Calculated properties

| formula | symmetry | system | functional | remark | result |
|---|---|---|---|---|---|
| Al3Ir4Fe | P4/mmm, #123 | - | DFT-HSE06 | - | density of states within about 0.4 eV of the Fermi level 0.289 states/eV per atom; spin polarisation near the Fermi level -14.99 %; largest spin moment on one atom 3.725 μB |
| W2O3IBr3 | Cm, #8 | - | DFT (LDA) | doubtful: it includes the strain energy of another functional's geometry | energy of mixing from W2O3I4 and W2O3Br4 in the C2/m structure -8.707 meV/atom |
| WV | Cmmm, #65 | (100) surface plane, film 13.8 angstroms in thickness | SevenNet-0 (machine-learned potential) | - | surface energy 4.3 J/m² |
| Al4Ga3P4As3 | R3m, #160 | - | r²SCANh | - | calculated widest gap near the Fermi level 2.030 eV; calculated gap between filled and empty levels 2.030 eV |
| TaWSSe3 | P-3m1 | - | MS-PBEl | - | density of states within about 0.4 eV of the Fermi level 0.328 states/eV per atom |
| Ni8N | Fm-3m, #225 | (111) surface plane, film 16.4 angstroms in thickness | HISS | - | largest spin moment on one atom 0.968 μB |
| Ni2CoSi3 | P21/m, #11 | - | DFT-PBEsol | - | volume 11 Å³ per atom |
| AuAsS4 | P-1, #2 | neutral Au-site vacancy (site 1 of 2), 36-atom cell, μi = μi(pure element) | DFT-PBEsol | doubtful: it includes the strain energy of another functional's geometry | formation energy 1.0 eV |
| RhMg2 | Cmcm, #63 | (001) surface plane, film 13.4 angstroms in thickness | WC | - | density of states within about 0.2 eV of the Fermi level 0.348 states/eV per atom |
| Al2In3AsSb4 | I-4m2, #119 | (100) surface plane, film 4.5 angstroms in thickness | DFT-r2SCAN | - | electron affinity 4.0 eV |
| La2TaNbO8 | C2 | - | GW (G0W0@PBEsol) | - | calculated widest gap near the Fermi level 5.537 eV; calculated gap between filled and empty levels 5.537 eV |
| Al5PtRh4 | P4/mmm, #123 | (110) surface plane, film 6.2 angstroms in thickness | DFT-r2SCAN | - | work function 4.8 eV |
| ilmenite-type NbLiO3 | R-3, #148 | Se atom occupying an O lattice site, 1 of 24 replaced | DFT-r2SCAN | - | lattice constant a 5.275 Å; lattice constant c 14.75 Å; mean distance from the doped site to its 4 nearest neighbours 2.546 Å; change in volume per atom 6.545 % |
| ZnSn6CdO8 | Pm, #6 | neutral Sn-site vacancy (site 6 of 6), 32-atom cell, μi = μi(pure element) | SevenNet-0 (machine-learned potential) | doubtful: it includes the strain energy of another functional's geometry | formation energy 1.9 eV |
| Al8Ni2Rh4RuIr | Imm2, #44 | - | SOGGA | doubtful: it includes the strain energy of another functional's geometry | formation energy -0.9 eV per atom |
| AlNa3As2 | Ibam, #72 | Se atom occupying an As lattice site, 1 of 16 replaced | DFT (LDA) | doubtful: it includes the strain energy of another functional's geometry | substitution energy -0.3 eV |
| Co5Cr3 | Cmmm, #65 | - | DFT-PBEsol | - | volume 10 Å³ per atom |
| CdAl4AsP3S | Pm | - | r²SCAN0 | - | median energy of the optical transitions 6.685 eV |
| AgCuZn2 | Imma, #74 | - | r²SCAN+SOC | doubtful: the cell and its end members may not have kept one structure | energy of mixing from ZnAg and ZnCu in the Fd-3m structure 35.80 meV/atom |
| Mn2PbBr6 | - | Te atom occupying a Br lattice site (next to 3 Mn) in a sheet, 1 of 18 replaced | DFT-r2SCAN | - | lattice constant a 3.989 Å; lattice constant b 21.45 Å; height between the outermost atoms 3.380 Å; mean distance from the doped site to its 3 nearest neighbours 2.779 Å; change in area per atom -0.260 % |
| ZnSb2 | P43212, #96 | (100) surface plane, film 8.9 angstroms in thickness | DFT-PBEsol | - | calculated smallest direct gap 0.860 eV |
| Ru2WTa3 | - | (101)-cut slab, approx. thickness: 9 Å, orientation: {310} (parent cubic basis), substitution: Cu for outermost Ru | DFT-PBEsol | - | density of states within about 0.2 eV of the Fermi level 0.833 states/eV per atom |
| Pd4V3 | Cmmm, #65 | Pt atom occupying a Pd lattice site (15-fold site), 1 of 16 replaced | SCAN+rVV10 | - | density of states within about 0.4 eV of the Fermi level 0.836 states/eV per atom |
| Ba2CaCu2ZnO6 | P4/mmm | - | vdW-DF2 | - | density of states within about 0.4 eV of the Fermi level 0.124 states/eV per atom |